First-principles data

elementary step (CH3)2NNH2(ad) → CH3N(CH2)NH2(ad) + H(ad) on acac-modified Ru(0001) (ligand density 2.5 nm⁻²), 1.59 nm² cell, acac: acetylacetonate
functional: rev-vdW-DF2
remark: this method missed its lab check on clean surfaces' barriers; the clean surface's cell may differ in width
TS energy shift, covered minus clean surface, gas-referenced: 0.64 eV

Rh(111) surface step (CH3)2NNH2(a) → CH3N(CH2)NH2(a) + H(a) (1.9 MeCp/nm² preadsorbed), 1.57 nm² cell
functional: rev-vdW-DF2
remark: this method missed its lab check on clean surfaces' barriers; the clean surface's cell may differ in width
TS energy shift, covered minus clean surface, gas-referenced: 0.45 eV

reaction Ir(MeCp)(cod)* → Ir(MeCp)* + cod* on Ir(211) precovered with 7.7 NH per nm², 1.82 nm² cell, cod: 1,5-cyclooctadiene
functional: RPBE//rev-vdW-DF2
remark: DFT didn't follow the whole path; it binds differently on the clean surface; the clean surface's value is doubtful
TS energy shift, covered minus clean surface, gas-referenced: 2.87 eV

the reaction CH3CH2OH* → CH3CH2O* + H* on Mo(110) precovered with 2.9 (CH3)3CN per nm², 1.75 nm² cell
functional: RPBE//rev-vdW-DF2
remark: the clean surface's cell may differ in width
TS energy shift, covered minus clean surface, gas-referenced: 0.98 eV

the reaction H2* + O* → OH* + H* on Si-terminated Mo3Si(110) precovered with 14.8 O per nm², 1.35 nm² cell
functional: optB88-vdW//rev-vdW-DF2
remark: the same calculation in rev-vdW-DF2 missed its lab check on clean surfaces' barriers; the layer has a lower arrangement that the search missed; the surface itself rearranges
TS energy shift, covered minus clean surface, gas-referenced: -0.59 eV

surface reaction SiH3CH3_ad → SiH2CH3_ad + H_ad on Si-terminated MoSi2(112) (tetragonal phase) in the presence of 5.6 coadsorbed I per nm², 1.24 nm² cell
functional: optB88-vdW//rev-vdW-DF2
remark: the same calculation in rev-vdW-DF2 missed its lab check on clean surfaces' barriers; the barrier may be far too high, as the path may not begin at the reactant's lowest pose; the surface itself rearranges; the layer rearranges into a higher form than its reference, and a lower one may exist; the search may have missed a lower arrangement of the layer; it binds differently on the clean surface
TS energy shift, covered minus clean surface, gas-referenced: 0.71 eV

Ni(CH2CHCH)(ads) → Ni(ads) + CH2CHCH(ads) on NiAl(110), mixed Al/Ni termination, Al(CH3) precoverage 6.4 nm⁻², 0.94 nm² cell
functional: optB88-vdW//rev-vdW-DF2
remark: the same calculation in rev-vdW-DF2 missed its lab check on clean surfaces' barriers; the layer rearranges into a higher form than its reference, and a lower one may exist; it binds differently on the clean surface
TS energy shift, covered minus clean surface, gas-referenced: -0.03 eV

the reaction Co(CO)* → Co* + CO* on Si-terminated CoSi2(111) precovered with 2.7 Co per nm², 1.12 nm² cell
functional: RPBE//rev-vdW-DF2
remark: only an estimate, as no saddle converged
TS energy shift, covered minus clean surface, gas-referenced: 0.03 eV

elementary step SiH2I2* → SiHI2* + H* on the Si-precovered (15.8 per nm²) Si-terminated PtSi(011) surface, axes b < a < c, 1.58 nm² cell
functional: r²SCAN+rVV10//rev-vdW-DF2
remark: the same calculation in rev-vdW-DF2 missed its lab check on clean surfaces' barriers; the search may have missed a lower arrangement of the layer; it binds differently on the clean surface
TS energy shift, covered minus clean surface, gas-referenced: 0.19 eV

elementary step SiCl4* → SiCl3* + Cl* on the Si-precovered (7.6 per nm²) Si-terminated IrSi(011) surface, axes b < a < c, 1.57 nm² cell
functional: RPBE//rev-vdW-DF2
remark: the saddle is mainly another motion than the bond's breaking; it binds differently on the clean surface
TS energy shift, covered minus clean surface, gas-referenced: -0.40 eV

step SiCl4* → SiCl3* + Cl* on Cp-precovered NiSi(111) (Ni/Si termination, 1.9 Cp nm⁻²), 1.54 nm² cell
functional: RPBE//rev-vdW-DF2
remark: the saddle is mainly another motion than the bond's breaking; the clean surface's cell may differ in width
TS energy shift, covered minus clean surface, gas-referenced: 0.02 eV